Computed values

* NaBaCu in P$\bar{3}$m1: r2SCAN net moment 0.00 μB per atom
* boron phosphate (BPO$_{4}$) in P1: r2SCAN net moment 0.00 μB per atom
* NaLuCdF$_{6}$ in P3: PBE0 net moment 0.00 μB per atom
* Na$_{2}$Ca$_{3}$Ta$_{2}$O$_{9}$ in R32: r2SCAN net moment 0.00 μB per atom
* Cs$_{2}$MgH$_{4}$ in I4/mmm: r²SCAN+rVV10 net moment 0.00 μB per atom
* Hf$_{2}$ReRu$_{3}$Si$_{2}$ in Pn$\bar{3}$m: PBE net moment 0.00 μB per atom
* RbLuSe$_{2}$ in R$\bar{3}$m: r2SCAN net moment 0.00 μB per atom
* Ba2TiVO6 in P4/mmm: r2SCAN net moment 0.10 μB per atom
* lithium fluorosulfonate (LiSO$_{3}$F) in C2/m: rev-vdW-DF2 net moment 0.00 μB per atom
* Zn$_{2}$MnPCl$_{3}$ in Pmm2: r2SCAN net moment 0.00 μB per atom
* dibarium ferrite (Ba$_{2}$Fe$_{2}$O$_{5}$) in Pmma: r²SCAN+U net moment 0.00 μB per atom
* Na$_{5}$Fe$_{6}$Ge$_{2}$As$_{4}$ in Cm: r2SCAN net moment 0.00 μB per atom
* LuPd$_{2}$Si in Pnma: PBE net moment 0.00 μB per atom
* HgZnGeS4 in I-4: HSE06 net moment 0.00 μB per atom
* Bi$_{3}$Al$_{2}$Te$_{3}$I$_{3}$Br$_{6}$ in Cm: r²SCAN+D4 net moment 0.00 μB per atom
* Cs$_{2}$TlAgF$_{6}$ in R$\bar{3}$m: r2SCAN net moment 0.00 μB per atom
* RaPdF$_{4}$ in Cmc2$_{1}$: r2SCAN net moment 0.00 μB per atom
* SmZn$_{3}$N$_{3}$ in P3m1: r2SCAN (remark: 4f moments left out) net moment 0.00 μB per atom
* Sr2CaBr6 in R-3: r²SCAN+rVV10 net moment 0.00 μB per atom
* KAuSe in P6$_{3}$/mmc: r2SCAN net moment 0.00 μB per atom
* BaSrMn$_{3}$As$_{4}$ in Imm2: r2SCAN net moment 0.00 μB per atom
* TlOH·H$_{2}$O in Cmc2$_{1}$: optB86b-vdW net moment 0.00 μB per atom
* ZrIrPtH7 in C2/m: r2SCAN net moment 0.00 μB per atom
* tin (Sn) in C222$_{1}$: r2SCAN net moment 0.00 μB per atom